Calculated properties

| formula | system | functional | remark | result |
|---|---|---|---|---|
| thermal ALD of TiSi2 on Si-terminated C49-TiSi2(021) (axes a < c < b) from Ti(CH3)2Cp2, then Si2H6 | doses: 10 Pa for 2 s then 100 Pa for 10 s, with 5 s purges | a mean-field microkinetic model on r2SCAN+rVV10//rev-vdW-DF2 (worse than guessing on published processes) | this model missed its lab check; the model has no sink for the precursor's carbon, so any that stays limits growth; no growth of TiSi2, with solid SiC favoured; that may be false, as this functional puts deposition too far uphill | net Si growth per cycle (100 °C) 0.00 atoms/nm²; net Ti growth per cycle (100 °C) 0.00 atoms/nm²; net Si growth per cycle (200 °C) 0.00 atoms/nm²; net Ti growth per cycle (200 °C) 0.00 atoms/nm²; net Si growth per cycle (300 °C) 0.00 atoms/nm²; net Ti growth per cycle (300 °C) 0.00 atoms/nm² |
| thermal ALD cycle TiCl<sub>4</sub> → purge → Si<sub>2</sub>Cl<sub>6</sub> → purge → H<sub>2</sub> → purge for Ti<sub>5</sub>Si<sub>3</sub> on the Si/Ti-terminated (0001) surface of Ti<sub>5</sub>Si<sub>3</sub> | doses: 10 Pa for 2 s then 100 Pa for 10 s then 100 Pa for 10 s, with 5 s purges | a mean-field microkinetic model on r2SCAN+rVV10//rev-vdW-DF2 (worse than guessing on published processes) | this model missed its lab check; some by-products' volatility is assumed; no growth of Ti5Si3, with solid TiCl3 favoured; that may be false, as this functional puts deposition too far uphill | net Si growth per cycle (100 °C) 0.00 atoms/nm²; net Ti growth per cycle (100 °C) 0.00 atoms/nm² |